Simulation summary

InGaZnO$_{4}$ (space group P2/m, No. 10), nitrogen at an interstitial site, row-ordered Ga/Zn, charge state +2, C1 symmetry by HSE06 at r2SCAN's lattice (remark: further local modes may be missing) => average distance between the defect N atom and 2 neighboring O atoms 1.337 angstrom